{"formula": "K atom dissolved interstitially in amorphous Ni₅₀Ta₅₀", "case": "optimized from starting points in the largest free-volume pockets, avg. over sites", "xc": "r²SCAN", "remark": "this method missed its lab check; a learned potential made the glass; single hops understate the barrier to diffusion", "min Em (single hop) [eV]": 1.32}
{"formula": "hydroxylated α-cristobalite SiO₂(101) (single silanols, 4.9 OH/nm²)", "case": "O atom (in C9H17N2O3Zr; bonded to O and C; accepting an H bond from O) of the adsorbed product of the step O-Zr(C5H5)(NMe2)2* + O3 → O-Zr(C5H5)(NMe2)(NMeCH2-OOOH)* (earlier: ZrCp(NMe2)3 binds at O-H and loses NMe2 as HNMe2), surface coverage 0.61 nm⁻²", "xc": "HSE06 ΔSCF on r2SCAN+rVV10 geometries", "remark": "its lab check passed, but had no case like this; the product may have lower forms; less sure, as electrons probably drifted into a level that the hole pulls down", "binding energy Eb of the oxygen 1s level with respect to the vacuum level of the surface without adsorbates (calibrated to one measured line) [eV]": 539.29, "ΔEB(O 1s) relative to the substrate line [eV]": 1.34}
{"formula": "a 2-atom Fe cluster on hydroxylated monoclinic HfO2(-111), with 2.3 terminal OH and 2.3 bridging OH per nm²", "case": "lowest heaped or upright form", "xc": "r2SCAN+rVV10", "remark": "may include a change of the surface itself", "smallest Fe-Fe separation within the cluster [Å]": 2.18, "minimum distance to surface O atoms [Å]": 2.12, "net atomic charge summed over the cluster, Bader method [e]": 0.32, "net Hirshfeld spin moment of the cluster [μ_B]": 6.1, "cluster–support adhesion energy, E_adh (gas-phase cluster fixed in the adsorbed geometry as reference, positive for binding) [eV]": 2.22}
{"formula": "transition state 3 of H₃PO₄/H₃O⁺ attack on the Si-O bond of the SiO₂ model cluster Si(OSiH₃)(OH)F-OSiH₃ in water", "case": "3 further explicit waters, etchant at 1 mol/L, its parts already together, associative path; at this point: Si-O breaks", "xc": "B3LYP-D4/C-PCM", "Si–O_LG distance (LG: leaving group) [Å]": 2.282, "imaginary-mode frequency νi (magnitude) [cm-1]": 103}
{"formula": "amorphous In₂O₃ with an amorphous HfO₂ overlayer", "case": "Hf atom (bonded to 6 O at 2.11 to 2.23 Å and 1 F at 2.11 Å; bonded to the added F; 5.2 Å into the amorphous HfO2 from the interface) at an O vacancy with added F (charge +1; 5.5 Å into the amorphous HfO2 from the interface) in a stack", "xc": "r2SCAN ΔSCF on HSE06 geometries", "remark": "atoms' shifts narrowly missed their lab check; one small model of the interface; the frozen core made Hf's shifts 21% too large in test molecules", "Hf 4f chemical shift from the average binding energy in the bulk-like region of the amorphous HfO₂ in the absence of the defect [eV]": 0.72}
{"formula": "regular Si-O bonding site near the all-amorphous interface of Al₂O₃ on SiO₂", "case": "0.4 Å into the amorphous Al2O3 from interface 1, total charge 0, reaction: among the atoms of Si-O + a free H atom, a step that breaks Al-O, Al-O and Al-O and forms Al-O and O-H", "xc": "r2SCAN + transition-state theory with a kT/h prefactor", "remark": "one path at one site in one model; a more direct path may be much lower; not checked against measurements", "log10 kf (kf in s⁻¹, ZPE-corrected) at 125 °C": -9.1, "log10 kf (kf in s⁻¹, ZPE-corrected) at 400 °C": 0.1, "log10 of the ZPE-corrected reverse rate constant in s⁻¹ at 125 °C": 9.5, "log10 of the ZPE-corrected reverse rate constant in s⁻¹ at 400 °C": 11.1}
{"formula": "w-aluminium nitride", "case": "Y_{Al}–V_{N} complex, charge +1, atom: N with 3 Al at 1.87 Å and 1 Y at 2.19 Å, 2.2 Å from the defect", "xc": "HSE06 ΔSCF on r2SCAN geometries", "remark": "such values missed their lab check", "ΔBE(N 1s) vs. defect-free bulk [eV]": 0.04}
{"formula": "N_O defect near the interface between amorphous Al₂O₃ and the amorphous InGaZnO₄ beneath it", "case": "distance to interface 2 = 1.4 Å, in a-Al₂O₃, Al coordination number 3", "xc": "TASK", "remark": "one site in one model; includes a wider rearrangement of the stack; not converged with the cell's size; the same calculation in HSE06 missed its lab check", "Hubbard U of the defect level, U_eff, with q = +2 as the middle charge state [eV]": -0.79}
{"formula": "GaAs(110) (clean surface)", "case": "Si atom (bonded to N and 3 C; one of 2 alike) of intact adsorbed SiMe3(NHSiMe3), surface coverage 0.74 nm⁻²", "xc": "r2SCAN on r2SCAN+rVV10 geometries", "net Bader charge of the silicon atom in the ground state [e]": 2.83, "Bader charge on Si in the core-hole state, including the charge of the hole [e]": 1.97, "increase in the adsorbate's Bader electron population with the core hole (an overestimate of the charge transfer)": 0.17}
{"formula": "the reaction HCOOH* → HCO* + OH* on Mo(110) precovered with 7.1 CO per nm²", "case": "1.12 nm² cell", "xc": "r2SCAN+rVV10//rev-vdW-DF2", "remark": "the same calculation in rev-vdW-DF2 missed its lab check on clean surfaces' barriers", "energy barrier for the surface reaction from the adsorbed initial state [eV]": 0.57, "ΔEa,app (covered − clean), with gas-phase reference states [eV]": 0.50}
{"formula": "Al(CH₃)₃ coadsorbed with acac on Ru(101̄5) (acac preadsorbed at 1.8 nm⁻²)", "case": "1.69 nm² cell, acac: acetylacetonate", "xc": "RPBE//rev-vdW-DF2", "remark": "the same calculation in rev-vdW-DF2 missed its lab check on clean surfaces", "E_ads (negative if bound) [eV]": -1.16}
{"formula": "uncovered Cu₂O (111) crystal face", "case": "etch step CH2F2(g) → CH2F (on 1 Cu) + F (on 1 Cu), with the surface's Cu-Cu and Cu-Cu formed (CH2F2 breaking its C-F bond), 1.24 nm² surface cell", "xc": "HSE06-D3(BJ)//r2SCAN+rVV10", "remark": "not checked against measurements; a higher saddle may lie on the way; the saddle covers only a later part of the step; the surface is metastable, as it has a lower form", "ΔE‡ relative to the adsorbed reactants [eV]": 1.73, "ΔETS vs. isolated reactants [eV]": 1.36, "overall reaction barrier, taken as the greatest climb from any state to one after it [eV]": 1.73}
{"formula": "O vacancy with added H and OH near the interface of HfO2/SiO2 on Si(001)", "case": "a-SiO₂, 0.1 Å from interface 1 = upper Si(001) surface in contact with SiO₂", "xc": "TASK", "remark": "one site in one model; shallow levels aren't counted; a lower structure may be missing", "stable charge state throughout the Si band gap [e]": 0.00}
{"formula": "non-crystalline Ga-Zn oxide of metal composition Ga:Zn = 1:1", "case": "Ga atom (with a share of the trapped electrons; neighbours O at 1.82, 1.87 and 1.99 Å; nearest metal Zn at 2.62 Å; 1.5 Å from the defect) at an O vacancy with one H 2.2 Å away (charge -1; as H on metal; the missing O was bonded to 1 Ga and 3 Zn; the metals nearest to the vacant site are Ga at 1.5 Å, Zn at 1.7 Å, Zn at 1.8 Å, Zn at 2.0 Å and Ga at 3.3 Å)", "xc": "r²SCAN", "remark": "a learned potential made the glass; metals trap two of the electrons", "additional s electron count in the atom's sphere compared with its defect-free value": 0.09}
{"formula": "S at the Ir(111)/TaN(0001) coincidence interface with N-terminated WC-type TaN", "case": "site of lowest segregation energy, one solute atom per 1.02 nm², near-coincidence match of 16:13 surface cells, in-plane rotation 13.9°, misfit accommodated by straining TaN 2.7% and 2.7%", "xc": "r²SCAN", "remark": "an idealized interface, with no sites tried inside the TaN", "distance from the S solute to the nearest N atom [Å]": 1.75, "distance from the S solute to the nearest Ir atom [Å]": 2.31, "Bader charge of solute S [e]": 0.19, "Voronoi volume of the S solute [Å^3]": 17.0}
{"formula": "the gas-phase oxidative addition Ir(acac)(cod) + SiH2Cl2 → IrH(SiHCl2)(acac)(cod)", "case": "acac: acetylacetonate, cod: 1,5-cyclooctadiene", "xc": "ωB97X-D3(BJ)", "Hirshfeld charge of the iridium atom in the product [e]": 0.17}